Compound & Symmetry & Functional & Result \\
\hline
rhombohedral Rh₂CuSn₄ & R-3m & r²SCAN & 400–700 nm absorption cross section per volume of a sphere in water in the small-particle limit 15 μm²/μm³; 700–1350 nm absorption cross section per volume of a sphere in water in the small-particle limit 6.1 μm²/μm³ \\
trigonal Li₂UBr₆ & P-31c & r2SCAN+rVV10 & m(U) 1.96 μ_B \\
monoclinic AgTeCl & C2/m & r2SCAN+rVV10 & reflectance dip wavelength 390 nm; reflectivity at the dip 18 % \\
cubic HfTcPtAl & F-43m & r2SCAN+SOC & spin-orbit-induced spin splitting in the valence band 17 meV; conduction-band spin splitting 7 meV \\
Cs2Tl3F5 & C2/m & r²SCAN & average volume per atom 23.9 Å3/atom \\
hexagonal TcRu₃ & P6₃/mmc & r²SCAN & partial DOS of Tc 4d states at EF per eV and Tc atom 0.60; partial DOS of Ru 4d states at EF per eV and Ru atom 0.69 \\
tetragonal Hf₅MoIn₂ & I4/mmm & r²SCAN & calculated bandgap 0.00 eV \\
orthorhombic CsNaPtSb₂ & Cmcm & r2SCAN+rVV10 & Pt–Sb nearest-neighbor distance 2.67 angstrom; Na–Pt nearest-neighbor distance 2.97 angstrom; Cs–Sb nearest-neighbor distance 3.77 angstrom \\
C14H10O2N2Br2 & P-1 & r2SCAN+rVV10 shifted to the HSE06 gap & n (λ = 589 nm, E at 17° to b) 1.56; refractive index at 589 nm for light polarized almost perpendicular to the bc plane 2.03; principal index of refraction at λ = 589 nm with vibration direction 24° from c 2.79 \\
orthorhombic CsAg₂TaTe₄ & Ama2 & r2SCAN+rVV10 & ΔHf -0.52 eV/atom \\
orthorhombic ZrAuZnSn & Pmmm & r²SCAN & modulus of the zinc nuclear quadrupole coupling e²Qq/h 11.5 MHz; frequency of the uppermost Zn NQR line 3.29 MHz; EFG Vzz (Sn) 25.9 ×10²¹ V/m²; EFG asymmetry (Sn) 0.10 \\
orthorhombic CuAuAl & Ama2 & r²SCAN & Cu–Al nearest-neighbor distance 2.61 angstrom; Cu–Au nearest-neighbor distance 2.67 angstrom \\
Cs2CdNp2S6 & C2/m & r2SCAN+rVV10 & Np–S nearest-neighbor distance 2.70 angstrom; Cd–S nearest-neighbor distance 2.76 angstrom; Cs–S nearest-neighbor distance 3.47 angstrom \\
trigonal Fr₃Bi₂Cl₉ & P-3m1 & r²SCAN & band gap Eg neglecting spin-orbit coupling (r2SCAN) 3.43 eV \\
Sr2PdPt4Ge3 & P-4m2 & r²SCAN & 4d orbital population per Pd atom (occupied states) 9.4; mean energy of the filled palladium 4d states measured from the Fermi level -2.64 eV; 5d orbital population per Pt atom (occupied states) 9.1; mean energy of the filled platinum 5d states measured from the Fermi level -3.57 eV; 4s orbital population per Ge atom (occupied states) 1.6; mean energy of the filled germanium 4s states measured from the Fermi level -9.09 eV \\
EuGa2Se4 & Cccm & HSE & calculated bandgap 1.89 eV \\